r2SCAN meta-GGA gives In at a Σ17(530)[001] STGB of bcc Mo (most stable site, solute coverage of 1 atom per 0.87 nm²) a shortest In-Mo distance from the solute of 2.78 Å, a Bader charge of the In solute of -0.04 e and a Voronoi volume of the In solute of 18.7 Å³.